Computed values

* cubic Co5O8 (space group F-43m): r²SCAN calculated bandgap energy 0.00 eV
* hexagonal LiBaP (space group P-6m2): HSEsol magnetic moment per atom 0.00 μB/atom
* orthorhombic Sr2RhAs (space group Cmcm): r²SCAN density ρ 5.98 g/cc, E_compound − E_competing phases 129 meV/atom, cohesive energy (E_coh) 3.79 eV/atom, density of states at the Fermi level 0.22 per eV per atom
* Cs3Y2PdSb3 (space group Pmmn): r2SCAN+rVV10 enthalpy of formation -0.86 eV/atom
* BeP2O5F2 (space group I213): r2SCAN+rVV10 enthalpy of formation -2.62 eV/atom
* rhombohedral SrPbTe2 (space group R-3m): r²SCAN enthalpy of formation -1.25 eV/atom
* tetragonal TlAuF4 (space group P4/m): r²SCAN enthalpy of formation -1.52 eV/atom
* triclinic Na2ReCl6 (space group P-1): r2SCAN+rVV10 enthalpy of formation -1.40 eV/atom
* tetragonal BeC2O4 (space group I4/mcm): HSE06 calculated bandgap energy 5.66 eV
* cubic CaCr3O4 (space group Pm-3n): r2SCAN+U volume 11.4 A^3/atom
* orthorhombic SbI3Cl6 (space group Pmmn): HSEsol volume 49.1 A^3/atom
* orthorhombic Cs2CuF4 (space group Cmce): PBE calculated smallest direct band-gap energy Eg,dir 1.56 eV
* Ce2Ti3O9 (space group P4/mmm): r2SCAN+U volume 12.5 A^3/atom
* inverse spinel Mg2SnO4 (space group Imma): r²SCAN volume 11.5 A^3/atom
* monoclinic ScZrCoSi2 (space group C2/m): r²SCAN (remark: the magnetic order is undecided) magnetic moment per atom 0.10 μB/atom
* hexagonal Na3InCl6 (space group P6_3/mcm): r2SCAN+rVV10 enthalpy of formation -1.86 eV/atom
* monoclinic MgAgSb (space group C2/m): r²SCAN magnetic moment per atom 0.00 μB/atom
* tetragonal K2CaSnO4 (space group I-4): r²SCAN density ρ 3.29 g/cc, E_compound − E_competing phases 81 meV/atom
* Lu2Ag2CdS5 (space group C2/m): HSE06 calculated bandgap energy 1.96 eV
* trigonal K4Cu2Sb3Te8 (space group P-3m1): r²SCAN calculated bandgap energy 0.00 eV
* rhombohedral Cs2Ba8Te9 (space group R-3m): r2SCAN+rVV10 volume 44.5 A^3/atom
* monoclinic K2BaOsO6 (space group Pc): PBE calculated bandgap energy 1.36 eV
* monoclinic Li3Mn2OsO6 (space group C2/m): r2SCAN+U maximum local magnetic moment 4.16 Bohr magnetons, saturation magnetisation μ_0M_s 0.69 T, energy change from FM to the most stable non-FM ordering -71 meV per magnetic atom
* monoclinic LuScSnI2 (space group P2/m): r²SCAN volume 33.6 A^3/atom